At the harmonic transition-state theory on RPBE//rev-vdW-DF2 level, MoOCl₄(ads) → MoCl₄(ads) + O(ads) on Mo(321) at an Al precoverage of 5.4 nm⁻² (periodic surface cell of 1.11 square nanometres) (remark: may be too fast, as any rise to the separated fragments isn't counted) shows a log₁₀ of the surface reaction probability per collision from the gas phase at 300 °C of 0.0.